First-principles data

the CBr + Cl⁺ + 2e⁻ channel in the electron ionization of gas-phase CClBr was studied in CCSD(T)//ωB97X-D3(BJ), where its reaction threshold energy from thermochemistry at 0 K equals 16.23 eV.
gaseous SnH2Me2⁻ (doublet, anion of: dihydridodimethyltin) was studied in ωB97X-D3(BJ) (remark: the ion is at best metastable), where its lowest Hirshfeld spin on a single terminal H at the Sn centre equals 0.00, its max. Hirshfeld spin on one terminal H atom at the central Sn equals 0.20, its minimum Hirshfeld spin population on a single methyl ligand equals 0.01 and its highest Hirshfeld spin density on any one methyl ligand equals 0.27.
a single H adatom on W(110) was studied in r2SCAN+rVV10 (remark: this method missed its lab check on barriers), where its E<sub>d</sub> (hopping, easiest direction) equals 0.099 eV and its hopping diffusion barrier E<sub>hop</sub> along the next-easiest direction after the easiest equals 0.239 eV.
Within rev-vdW-DF2, Co(CH3CH(CH3)NCHCNCH(CH3)CH3)(iPr-dad) adsorbed on Co/Si-terminated CoSi(100) (iPr-dad: 1,4-diisopropyl-1,4-diazabutadiene) is found to have a largest C-N bond length inside the adsorbate of 1.51 Å, a largest Co-C bond length inside the adsorbate of 2.02 Å and a length of the Co–N bond in the adsorbed state of 2.04 Å.
Within r2SCAN+rVV10, wurtzite Zn0.67Mg0.33O with uncompensated vacancies on 6.25% of the O sites (stress-free, one quasi-random Zn32Mg16O45 cell) is found to have a mean Bader charge on Zn atoms of 1.15 e, a mean Bader charge on Mg atoms of 1.73 e and a mean Bader charge on O atoms of -1.44 e.
A vacancy of O in hexagonal La2O3 in P-3m1 (charge -2, spin 1, on the O site with 4 La at a mean 2.39 Å, about C3v symmetry, nucleus: La with 6 O at 2.42 to 2.81 Å, with the most spin) was studied in DD-PBE0 on HSE06 geometries (remark: hardly checked against measurements for such a metal; the orbital term is left out, and may be large; the isotropic part lacks core polarization), where its A<sub>iso</sub>(¹³⁹La) equals 209 MHz and its ¹³⁹La dipolar hyperfine term A<sub>dip</sub> (A∥ = A<sub>iso</sub> + 2A_dip) equals 3.86 MHz.
Within r2SCAN+rVV10, one Mn atom on free-standing monolayer 1T-HfS2 with two S vacancies, one in each face and as close as they can be (where it lands) (remark: this method missed its lab check) is found to have an atom–sheet distance, measured from the sheet's mid-plane of 1.65 Å.
Within ωB97M-V//r2SCAN+rVV10, the reaction Ru(dmbd)(CO)3 → Ru(dmbd)(CO)2* + CO (Ru(dmbd)(CO)3 = tricarbonyl(2,3-dimethylbutadiene)ruthenium) on amorphous Ta<sub>2</sub>O<sub>5</sub> with 4.7 OH/nm² (1.27 nm² periodic slab model) (remark: r2SCAN+rVV10 missed its lab check on barriers; one patch of a glass that a learned potential made; other bonds change too; the slab has a lower form) is found to have an E<sub>TS</sub> − E<sub>IS</sub>, with the adsorbed state as initial state (IS) of 1.66 eV and an E<sub>TS</sub> − E(separated reactants) of 0.47 eV.
An O atom (bonded to 2 In and 1 Ga; to 2 In, 1 Ga and 1 Zn without the defect; 2.92 Å from the defect) at an O vacancy (charge 0; the missing O was bonded to 3 In; nearest metals In at 1.7 Å, In at 2.1 Å, In at 2.4 Å, Ga at 2.9 Å and Ga at 3.5 Å) in amorphous InGaZnO4 (cooled at 3 K/ps) was studied in HSE06 on r2SCAN geometries (remark: such values missed their lab check; a learned potential made the glass), where its electric quadrupole coupling constant C_Q of the O-17 nucleus equals 3.59 MHz.
Within r2SCAN on r2SCAN+rVV10 geometries, an F atom (in ClF, which has no bond to the surface; bonded to Cl; accepting an H bond from O) of reacted ClF3 (split into ClF (with no bond to the surface) and 2 × F (on Hf)) on amorphous HfO<sub>2</sub> with 6.7 OH groups/nm² (surface coverage 0.84 nm⁻²) (remark: one small patch, and a learned potential made the glass; other products may be lower) is found to have a F Bader charge (ground state) of -0.48 e.
Within rev-vdW-DF2//r2SCAN+rVV10, the reaction Hf(NMe2)4 → C8H23HfN4* + H* (by C-H scission; Hf(NMe2)4 = tetrakis(dimethylamido)hafnium) at a full inhibitor layer of benzaldehyde (bound by benzaldehyde → C7H5O* + ½ H2; 2.5 per nm²), less one molecule per cell, on clean (0001) facet of Ru (1.57 nm² periodic slab model) (remark: not checked against measurements) is found to have an E<sub>TS</sub> − E(separated reactants) of 0.00 eV, an E<sub>TS</sub> − E<sub>IS</sub>, with the adsorbed state as initial state (IS) of 0.69 eV, a TS energy on the inhibited surface relative to that on the uninhibited surface, each at its best site of 2.84 eV and a ΔE, separated reactants → adsorbed products of -0.53 eV.
Within PBEsol, the band of the C-H stretch of CH bonded to two C and Cu (one mode per cell) at the reacting site after the step aniline → NHPh* + H* (aniline dissociates at a bond to H) on uncovered (111) face of copper (slab model with a cell area of 0.9 nm²) (remark: not checked against measurements; the product may have lower forms) is found to have an IR intensity per cell with the field normal to the surface of 0.4 km/mol.